Simulation summary

1. InGaZnO4 quenched into the amorphous state at 270 K ps⁻¹, O atom (of a hydroxyl; neighbours Ga at 1.97 Å (which has 5 O), In at 2.22 Å (6 O), In at 2.48 Å (6 O); H at 0.978 Å; 0.98 Å from the defect) at an O vacancy holding two H (charge +2; as one H on metal and a hydroxyl; the missing O was bonded to 2 In and 2 Zn; nearest metals Zn at 1.7 Å, Zn at 1.9 Å, In at 2.9 Å, In at 3.4 Å and Ga at 3.5 Å): r2SCAN (remark: not checked against measurements; a learned potential made the glass; includes a lasting rearrangement of the glass; without the cell's charged background, about 0.2 eV higher per unit of positive charge; with the core hole its sign may differ) initial-state O 1s binding-energy shift (relative to its element's mean in the defect-free film) 0.87 eV, initial-state O 1s binding-energy shift (relative to the same atom without the defect) 0.85 eV